Computed values

## the aqueous cleavage of the Si-Si bond of SiH2(SiH3)-SiH3 (a cluster model of silicon) by F⁻, 6 further explicit waters, etchant at 1 mol/L, an alternative to the lowest path found, associative path
PBE0-D3(BJ)/SMD//B3LYP-D4 results
remark: this method missed its lab check; rough, as a constrained structure stands in for a saddle
ΔG‡ at 25 °C (maximum rise in G from the reactants or any prior minimum): 111.5 kJ mol⁻¹

## adsorbate-free Ge(100) with buckled Ge-Ge dimers in a p(2×2) arrangement, N atom (bonded to 2 C and Sn; one of 2 alike) of intact adsorbed Sn(NMe2)4, coverage 0.78 per nm²
r2SCAN ΔSCF on r2SCAN+rVV10 geometries results
remark: its lab check passed, but had no case like this; at best metastable, as a reacted form is lower; less sure, as electrons probably drifted into a level that the hole pulls down
N 1s binding energy (referenced to the vacuum level of the adsorbate-free surface, calibrated to one measured line): 403.27 eV

## amorphous In-Ga-O with In:Ga = 3:1, Ga atom (with a share of the trapped electrons; neighbours O at 1.89, 1.91, 2.05 and 2.10 Å; nearest metal In at 3.05 Å; 1.62 Å from the defect) at an O vacancy (charge 0; the missing O was bonded to 3 In and 1 Ga; nearest metals Ga at 1.6 Å, In at 2.0 Å, In at 2.3 Å, In at 2.7 Å and Ga at 3.4 Å)
HSE06 on r2SCAN geometries results
remark: such values missed their lab check; a learned potential made the glass; it may ionize in a larger cell
NQCC C_Q for Ga-71: -16.0 MHz
ηQ: 0.29

## amorphous In-Zn-O with In:Zn = 2:1, O atom (bonded to 3 In and 1 Zn at 1.99 to 2.22 Å), defect-free, quenched sample 3
r2SCAN with semicore states results
remark: such values missed their lab check; a learned potential made the glass
oxygen-17 quadrupolar coupling C_Q: 2.14 MHz

## orthorhombic Hf0.5Zr0.5O2 between TiN(111) electrodes, O atom (bonded to 1 Zr at 2.02 Å and 3 Ti at 2.07 to 2.12 Å; 2.9 Å from the defect's centre; 1.1 Å outside the electrode's outer plane that the polarization points towards) at Cl on O's site (1.6 Å into the orthorhombic Hf0.5Zr0.5O2 from the electrode's outer plane that the polarization points towards) in a stack
r2SCAN meta-GGA results
remark: one small model of the interface; includes a wider rearrangement of the stack; atoms move off their sites; the stack's own moments are left out
Bader partial charge q of oxygen (ground state): -1.37 e

## pristine MgO (100) facet, F atom (bonded to Cl, and to Mg of the surface; one of 2 alike) of intact adsorbed ClF3, coverage 0.71 per nm²
r2SCAN ΔSCF on r2SCAN+rVV10 geometries results
remark: not checked against measurements; at best metastable, as a reacted form is lower
initial-state part of the F 1s shift (relative to F bonded to Cl in gaseous ClF3, F-Cl 1.71 Å): -1.33 eV

## thermal Rh ALD (Rh(acac)(cod) + NH₃) on Rh(211), doses: 10 Pa for 2 s then 100 Pa for 10 s, with 5 s purges, acac: acetylacetonate, cod: 1,5-cyclooctadiene
a mean-field microkinetic model on optB88-vdW//rev-vdW-DF2 (worse than guessing on published processes) results
remark: this model missed its lab check; every site acts as a step edge in the model; the precursor already loosens a ligand as it lands; the model has no sink for the precursor's carbon, so any that stays limits growth; no growth of Rh, with solid C favoured; that may be false, as this functional puts deposition too far uphill
net growth per cycle (GPC) of Rh at 100 °C: 0.00 atoms/nm²
net growth per cycle (GPC) of Rh at 200 °C: 0.00 atoms/nm²

## 3C-GaP, Clᵢ defect, in the lowest form on its migration path
DFT (PBEsol) results
remark: a rival form or path lies close; not checked against measurements
diagonal component of the isotropic elastic dipole tensor, P11 = P22 = P33 (charge state -1, EF at VBM, positive for lattice expansion): 13.0 eV

## Co(0001) bearing 4.8 terrace Cl per nm², etch step *CoCl + *Cl → CoCl2(g) (the Co is an adatom, and takes Cl from the terrace), 0.84 nm² cell
transition-state theory on rev-vdW-DF2//r2SCAN+rVV10 results
remark: not checked against measurements; a lower path may exist; the products lie above the transition state; the saddle may be that of another motion
log10 of the barrier-crossing rate constant in s⁻¹ at 25 °C: 9.6
log10 of the barrier-crossing rate constant in s⁻¹ at 250 °C: 10.9
log10 of the barrier-crossing rate constant in s⁻¹ at 600 °C: 11.6

## TS for inward diffusion of Si at Ir(111), 1.7 Si atoms/nm², between its most stable site on the surface and that 2.15 to 4.3 Å deep
rev-vdW-DF2 results
remark: the saddle leads to a state with a displaced host atom
frozen-host vibration frequency of the silicon atom for the softer of its two modes transverse to the path: 483 cm-1
Si vib. freq. (fixed host, higher of 2 modes ⊥ to path): 529 cm-1

## clean (010)-oriented NiSi surface (Pnma convention, b shorter than a and c), surface Ni atom (bonded to H and 3 Si, and to Si of the adsorbate; 0.2 Å above the adsorbate-free surface's top heavy atom) beside intact adsorbed SiH2, coverage 0.89 per nm²
r2SCAN on r2SCAN+rVV10 geometries results
remark: the thin slab distorts; the surface is metastable, as it has a lower form; at best metastable, as a reacted form is lower; a bond of the surface opens
ground-state partial charge on Ni from Bader analysis: -0.40 e
Bader charge on Ni in the core-hole state, including the charge of the hole: -0.04 e

## amorphous oxide with a metal composition of In:Ga:Zn = 2:1:3, Ga atom (bonded to 4 O; 3.85 Å from the defect) at an O vacancy (charge 0; the missing O was bonded to 2 In and 1 Zn; nearest metals In at 2.0 Å, Zn at 2.3 Å, In at 2.6 Å, Zn at 2.6 Å and In at 3.0 Å)
HSE06 on r2SCAN geometries results
remark: such values missed their lab check; a learned potential made the glass; it may ionize in a larger cell
NQCC C_Q for Ga-71: 18.3 MHz

## gas-phase reaction Sn(CH₃)₃F + HF → Sn(CH₃)₂F₂ + CH₄
ωB97M-V//ωB97X-D3(BJ) results
heat of reaction ΔH at 298 K: -89.5 kJ mol⁻¹
ΔG of reaction at 100 °C and 1 bar: -88.7 kJ mol⁻¹
ΔG of reaction at 200 °C and 1 bar: -88.4 kJ mol⁻¹
ΔG of reaction at 300 °C and 1 bar: -87.9 kJ mol⁻¹
ΔG of reaction at 400 °C and 1 bar: -87.3 kJ mol⁻¹

## Ta2C [P-3m1], Au migration by the vacancy mechanism, on Ta's site, paired with a vacancy of Ta
r2SCAN meta-GGA results
magnetic moment of Au in the lowest-energy state: 0 μB
defect relaxation volume in the ground state: -1.0 Å3
shortest Au-C distance in the lowest-energy state: 2.55 angstrom
shortest Au-Ta distance in the lowest-energy state: 2.74 angstrom

## 6-cation-layer rutile (P42/mnm) GeO₂(110) slab in vacuum, 2×1 cell, bare, doped with 1 Hf for Ge per 36 Å² cell, dopants in the middle layers
r2SCAN on r2SCAN+rVV10 geometries results
remark: not checked against measurements
solution energy (taking up monoclinic HfO2 and giving off rutile GeO2): 1.527 eV per Hf
absolute change on doping in the vacuum-level difference between the two faces: 0.04 eV

## antipolar ZrO₂ (orthorhombic, Pbca, No. 61) with site occupancies of 6.25% Al (cation) and 3.12% H (anion), stress-free, one quasi-random Zr30Al2O62H2 cell
DFT-LDA results
remark: not checked against measurements
energy referenced to the polar Pca21 structure: 2.0 meV per formula unit